gas-phase reaction MoClF₃ + HF → MoF₄ + HCl by ωB97X-D3(BJ) => entropy of activation at 298 K and 1 bar relative to the separated reactants on the triplet path -141.4 J/(mol K), change in zero-point energy on going from the free reactants to the triplet transition state 1.5 kJ mol⁻¹
the gas-phase protolysis HfFI3 + HI → HfI4 + HF by ωB97X-D3(BJ) => S(TS) − S(separated reactants) at 298 K and 1 bar on the singlet spin surface -148.9 J/(mol K), ΔE_ZPE (singlet TS minus separated reactants) -1.0 kJ mol⁻¹
gas-phase protolysis Pt(MeCp)(CH3)2F + HF → Pt(MeCp)(CH3)F2 + CH4 by ωB97X-D3(BJ) => S(TS) − S(separated reactants) at 298 K and 1 bar on the singlet spin surface -138.4 J/(mol K), ΔE_ZPE (singlet TS minus separated reactants) -3.1 kJ mol⁻¹
gas-phase reaction BF(CH₃)₂ + HF → BF₂CH₃ + CH₄ by ωB97X-D3(BJ) => S(TS) − S(separated reactants) at 298 K and 1 bar on the singlet spin surface -143.5 J/(mol K), ΔE_ZPE (singlet TS minus separated reactants) 1.5 kJ mol⁻¹
gas-phase oxidative addition of CH₄ to Rh(Me-amd)(CO) to give RhH(Me-amd)(CH₃)(CO), Me-amd: N,N'-dimethylacetamidinate by ωB97X-D3(BJ) => S(TS) − S(separated reactants) at 298 K and 1 bar on the singlet spin surface -142.0 J/(mol K), ΔE_ZPE (singlet TS minus separated reactants) -1.6 kJ mol⁻¹
gas-phase ligand-exchange reaction GeH₄ + SiCl₄ → GeH₃Cl + SiHCl₃ by ωB97X-D3(BJ) => S(TS) − S(separated reactants) at 298 K and 1 bar on the singlet spin surface -127.9 J/(mol K), ΔE_ZPE (singlet TS minus separated reactants) 6.2 kJ mol⁻¹
gas-phase reaction Rh(C₂H₄)₂(acac) + PH₃ → RhH(C₂H₄)₂(acac)(PH₂), acac: acetylacetonate by ωB97X-D3(BJ) => S(TS) − S(separated reactants) at 298 K and 1 bar on the singlet spin surface -154.1 J/(mol K), ΔE_ZPE (singlet TS minus separated reactants) 4.4 kJ mol⁻¹
gas-phase reaction Hf(CH3O)(MeCp)2(CH3) + cyclo[OSiH2OSiH2OSiH2] → Hf(OSiH2OSiH2OSiH2(cyclo[C(CH3)CHCHCHCH]))(CH3O)(MeCp)(CH3), second reactant: a molecular model of a siloxane ring of three Si; surface modeled: silica by ωB97X-D3(BJ) => S(TS) − S(separated reactants) at 298 K and 1 bar on the singlet spin surface -207.1 J/(mol K), ΔE_ZPE (singlet TS minus separated reactants) 3.1 kJ mol⁻¹
the gas-phase oxidative addition CoCl2 + CH4 → CoH(CH3)Cl2 by ωB97X-D3(BJ) => S(TS) − S(separated reactants) at 298 K and 1 bar on the doublet spin surface -123.7 J/(mol K), ZPE correction to the doublet barrier height measured from the isolated reactants -5.3 kJ mol⁻¹
the gas-phase abstraction W((CH3)3CN)2(N(CH3)2)2 + CH3 → W(CH3C(CH2)(CH3)N)((CH3)3CN)(N(CH3)2)2 + CH4 by ωB97X-D3(BJ) => S(TS) − S(separated reactants) at 298 K and 1 bar on the doublet spin surface -142.1 J/(mol K), ZPE correction to the doublet barrier height measured from the isolated reactants -2.7 kJ mol⁻¹
oxidative addition MoCl₄(g) + H₂S(g) → MoH(SH)Cl₄(g) by ωB97X-D3(BJ) => entropy of activation at 298 K and 1 bar relative to the separated reactants on the triplet path -145.0 J/(mol K), change in zero-point energy on going from the free reactants to the triplet transition state 3.7 kJ mol⁻¹